Computed values

Formula	Space group	System	Functional	Result
monoclinic Hg2Se3Zn	#8	-	N12	cell volume per atom 27.0 A^3/atom
tetragonal Cu4Ga3SnSr2	#115	-	HSE06	density of states N(E) averaged over approximately E_F ± 0.4 eV 0.363 states/eV per atom
rhombohedral BiCa2S	#166	-	PET-OMat-S (machine-learned potential)	enthalpy of formation -1.39 eV per atom
rhombohedral Ir3Mg2Ta2	#166	V_Ir× defect (11-fold site), cell size N_atoms = 28	PBEsol	density of states N(E) averaged over approximately E_F ± 0.4 eV 0.458 states/eV per atom